Simulation summary

According to Boltzmann equation in r2SCAN, orthorhombic Sr(N3)2 (space group Fddd) (temperature: 100) has an orientation-averaged phonon thermal conductivity at 100 K from r²SCAN Boltzmann transport calculations of 6.94 W m-1 K-1, a lattice contribution to the thermal conductivity along the least conducting axis at 100 K, calculated by solving the BTE with the r²SCAN functional of 5.72 W m-1 K-1, an anisotropy factor κ_lat(max)/κ_lat(min) at T = 100 K from the BTE with the r2SCAN meta-GGA of 1.45, a mean fractional phonon linewidth at T = 100 K from r²SCAN Boltzmann transport calculations of 1.21 % and a wave-like tunneling fraction of the lattice thermal conductivity at 100 K from the Boltzmann transport equation with r2SCAN of 2.48 %.
According to Boltzmann equation in r2SCAN, monoclinic K3BAs2 (space group C2/c) (temperature: 100) has an orientation-averaged phonon thermal conductivity at 100 K from r²SCAN Boltzmann transport calculations of 2.05 W m-1 K-1, a lattice contribution to the thermal conductivity along the least conducting axis at 100 K, calculated by solving the BTE with the r²SCAN functional of 1.59 W m-1 K-1, an anisotropy factor κ_lat(max)/κ_lat(min) at T = 100 K from the BTE with the r2SCAN meta-GGA of 1.61, a mean fractional phonon linewidth at T = 100 K from r²SCAN Boltzmann transport calculations of 1.64 % and a wave-like tunneling fraction of the lattice thermal conductivity at 100 K from the Boltzmann transport equation with r2SCAN of 5.14 %.